Computed values

bare Cu(111), one impact of a neutral 25 eV H atom, incident along the normal, aimed at a point 0.1 Å from the highest Cu atom, on a line that passes 0.10 Å from Cu at the top and 1.36 Å from Cu 2.1 Å below the top, slab at 0 K | r²SCAN molecular dynamics (remark: not checked against measurements; the pseudopotentials make the closest collision's repulsion too high; one trajectory, not a mean; leaves out the loss to the electrons, which may be larger) | number of unhealed bond breaks in the slab: 0.00
(100)-oriented Si<sub>0.5</sub>Ge<sub>0.5</sub> (2×1 surface reconstruction, termination of 1 Cl/dimer atom), one impact of a neutral 25 eV Ar atom, incident along the normal, aimed at a point 0.1 Å from the middle of the widest gap between the top atoms, on a line that passes 1.85 Å from Ge 1.2 Å below the top and 0.23 Å from Ge 2.5 Å below the top, slab at 0 K | r²SCAN molecular dynamics (remark: not checked against measurements; one trajectory, not a mean) | number of the slab's bonds left broken (between the atoms that remain, after relaxing): 3 | number of new bonds in the slab (between the atoms that remain, after relaxing): 8
monolayer of MoS2, one impact of a neutral 25 eV H atom, incident along the normal, on a line that passes 1.44 Å from S at the top and 1.89 Å from S at the top, slab at 0 K | RPBE molecular dynamics (remark: not checked against measurements; one trajectory, not a mean) | number of unhealed bond breaks in the slab: 0.00
bare Mo(110), one impact of a neutral 15 eV Ar atom, incident along the normal, aimed at a point 0.1 Å from the highest Mo atom, on a line that passes 0.10 Å from Mo at the top and 1.47 Å from Mo 2.1 Å below the top, slab at 0 K | r²SCAN molecular dynamics (remark: not checked against measurements; one trajectory, not a mean) | number of unhealed bond breaks in the slab: 0.00
bare (111) face of Pt, one impact of a neutral 14.3 eV Xe atom, impact at 45° to the surface normal on a slab at 0 K, incoming line at perpendicular distances of 1.17 and 1.94 Å from two uppermost Pt atoms | r²SCAN molecular dynamics (remark: not checked against measurements; one trajectory, not a mean) | number of unhealed bond breaks in the slab: 0.00
uncovered (-111) face of HfO<sub>2</sub> in the monoclinic phase, one impact of a neutral 35 eV Ar atom, incident along the normal, on a line that passes 0.80 Å from O 1.2 Å below the top and 1.59 Å from Hf 1.2 Å below the top, slab at 0 K | r²SCAN molecular dynamics (remark: not checked against measurements; one trajectory, not a mean) | number of unhealed bond breaks in the slab: 0.00
Si(100)-(2×1):Cl with one Cl per dimer Si atom, one impact of a neutral 35 eV Ar atom, incident along the normal, aimed at a point 0.1 Å from the highest atom, which is Cl, on a line that passes 0.10 Å from Cl 1.9 Å above the top and 0.67 Å from Si at the top, slab at 0 K | r²SCAN molecular dynamics (remark: not checked against measurements; one trajectory, not a mean) | number of the slab's bonds left broken (between the atoms that remain, after relaxing): 8 | number of new bonds in the slab (between the atoms that remain, after relaxing): 13
bare (0001) face of Ru, one impact of a neutral 5 eV O atom, 0° off normal, aimed 0.1 Å from the uppermost Ru, initial line of flight 0.10 Å from top Ru and 1.48 Å from Ru at depth 2.0 Å, T<sub>sub</sub> = 0 K | r²SCAN molecular dynamics (remark: not checked against measurements; one trajectory, not a mean) | number of unhealed bond breaks in the slab: 0.00
(0001) graphite surface, one impact of a neutral 42 eV Ar atom, incident along the normal, aimed at a point 0.1 Å from the middle of the widest gap between the top atoms, on a line that passes 1.32 Å from C at the top and 1.36 Å from C at the top, slab at 0 K | r²SCAN molecular dynamics (remark: not checked against measurements; the whole top sheet rose, which only so small a cell allows; one trajectory, not a mean) | number of unhealed bond breaks in the slab: 0.00